With r²SCAN, we obtain for HfFe4Zn [F-43m] a net magnetization of 1.4 μB per atom.